At the r²SCAN level, a sheet of Ag2TcI6 [R-3] (1 layer) shows a density of states N(E) averaged over approximately EF ± 0.2 eV of 1.323 states/eV per atom.

According to GGA-PBEsol, a (101̄1) slab of rhombohedral Ta₂Mo₅ [R3̄m, No. 166] (thickness t = 11.4 Å) has a density of states N(E) averaged over approximately EF ± 0.2 eV of 0.775 states/eV per atom.

At the WC level, a (001) slab of monoclinic Sc₂NO [C2/c, No. 15] (thickness t = 6.7 Å) shows a density of states N(E) averaged over approximately EF ± 0.2 eV of 0.268 states/eV per atom.

At the r²SCAN level, a (110) slab of orthorhombic NbW₃Mo₂ [Imma, No. 74] (thickness t = 4.0 Å) shows a density of states N(E) averaged over approximately EF ± 0.2 eV of 0.909 states/eV per atom.

According to GGA-PBEsol, a film with its surfaces parallel to the (010) planes of La₃Au₂As₄ (with a thickness of about 8 Å, orientation given in the ordered crystal's own axes) has a density of states N(E) averaged over approximately EF ± 0.2 eV of 0.312 states/eV per atom.

According to GGA-PBEsol, a (110) slab of Heusler HfNi₂Al (thickness t = 6.4 Å) has a density of states N(E) averaged over approximately EF ± 0.2 eV of 0.552 states/eV per atom.

At the GGA-PBEsol level, a (100) slab of tetragonal RhNi [I4₁/amd, No. 141] (thickness t = 9.0 Å) shows a density of states N(E) averaged over approximately EF ± 0.2 eV of 1.897 states/eV per atom.

According to HSE, the (001) surface of ScPtGe [Pnma] (14.8 Å film) (remark: doubtful) has a density of states N(E) averaged over approximately EF ± 0.2 eV of 0.369 states/eV per atom.